DFT results

r2SCAN+rVV10 predicts that bis(cyclopentadienyl)ruthenium adsorbed on Ru(0001) (clean surface) (surface cell area 1.01 nm²) (remark: crowded by its periodic images; the adsorbed molecule has a nearly broken bond) has a molecular E_ads, negative for exothermic adsorption of -2.71 eV. rev-vdW-DF2//r2SCAN+rVV10 predicts that Mo(CO)6 adsorbed on a full inhibitor layer of benzotriazole (bound by benzotriazole + OH* → C6H4N3* + H2O; 3.6 per nm²), less one molecule per cell, on amorphous Al2O3 with 7.2 OH/nm² (surface cell area 1.11 nm²) (remark: not checked against measurements; includes a rearrangement of the surface; one patch of a glass that a learned potential made; the slab has a lower form) has a molecular E_ads, negative for exothermic adsorption of -0.64 eV. rev-vdW-DF2//r2SCAN+rVV10 predicts that (cyclopentadienyl)tris(dimethylamido)hafnium adsorbed on a full inhibitor layer of iodoethane (bound by EtI → C2H5* + I*; 2.7 per nm²) on Cu(111) (clean surface) (surface cell area 1.48 nm²) (remark: not checked against measurements) has a molecular E_ads, negative for exothermic adsorption of -0.70 eV. ωB97M-V//r2SCAN+rVV10 predicts that tris(dimethylamino)(methyl)silane adsorbed on amorphous Si3N4 with 4.3 NH2 and 4.3 NH per nm² (1.16 nm² cell) (remark: not checked against measurements; one patch of a glass that a learned potential made; the slab has a lower form) has a molecular E_ads, negative for exothermic adsorption of -0.88 eV. rev-vdW-DF2//r2SCAN+rVV10 predicts that Si2Cl6 adsorbed on methylated amorphous SiO2 with 2.8 Si-CH3/nm² and 1.4 OH/nm² (model of SiOCH) (surface cell area 1.45 nm²) (remark: not checked against measurements; one patch of a glass that a learned potential made; the slab may have a lower form) has a molecular E_ads, negative for exothermic adsorption of -0.50 eV. optB88-vdW//r2SCAN+rVV10 predicts that H2 adsorbed on a full inhibitor layer of chlorotrimethylsilane (bound by SiMe3Cl → SiC3H9* + Cl*; 2.0 per nm²) on Mo(110) (clean surface) (surface cell area 1.54 nm²) (remark: r2SCAN+rVV10 missed its lab check on layers' densities and losses) has a molecular E_ads, negative for exothermic adsorption of -0.10 eV. rev-vdW-DF2//r2SCAN+rVV10 predicts that bis(ethylcyclopentadienyl)ruthenium adsorbed on a full inhibitor layer of bis(dimethylamino)dimethylsilane (bound by SiMe2(NMe2)2 → SiC4H12N* + C2H6N*; 1.1 per nm²), less one molecule per cell, on clean TiN(100) (surface cell area 1.78 nm²) (remark: not checked against measurements) has a molecular E_ads, negative for exothermic adsorption of -0.94 eV. rev-vdW-DF2//r2SCAN+rVV10 gives TaCl5 adsorbed on a full inhibitor layer of butanethiol (bound by BuSH → C4H9* + S* + ½ H2; 2.7 per nm²), less one molecule per cell, on W(110) (clean surface) (surface cell area 1.48 nm²) (remark: not checked against measurements) a molecular E_ads, negative for exothermic adsorption of -3.08 eV. r2SCAN+rVV10 predicts that bis(cyclopentadienyl)dimethylhafnium adsorbed on Cu2O(100) with 5.6 bridging OH per nm² (a model of copper's native oxide) (1.43 nm² cell) (remark: not checked against measurements) has a molecular E_ads, negative for exothermic adsorption of -0.97 eV. HSE06-D3(BJ)//r2SCAN+rVV10 gives tricarbonyl(trimethylenemethane)ruthenium adsorbed on a full inhibitor layer of butylphosphonic acid (bound by BuPO3H2 + OH* → PC4H10O3* + H2O; 4.5 per nm²), less one molecule per cell, on hydroxylated m-ZrO2(-111), bridging OH coverage 4.5 nm⁻² (surface cell area 1.33 nm²) (remark: not checked against measurements; the reference layer relaxed to a lower form) a molecular E_ads, negative for exothermic adsorption of -0.57 eV. r2SCAN+rVV10 gives aniline adsorbed on bare amorphous HfO2 (1.19 nm² cell) (remark: one patch of a glass that a learned potential made) a molecular E_ads, negative for exothermic adsorption of -2.13 eV. HSE06-D3(BJ)//r2SCAN+rVV10 predicts that MoO2Cl2 adsorbed on a full inhibitor layer of acetic acid (bound by AcOH + OH* → C2H3O2* + H2O; 3.9 per nm²) on amorphous Ta2O5 with 4.7 OH per nm² (1.27 nm² cell) (remark: not checked against measurements; one patch of a glass that a learned potential made; the slab has a lower form) has a molecular E_ads, negative for exothermic adsorption of -1.42 eV.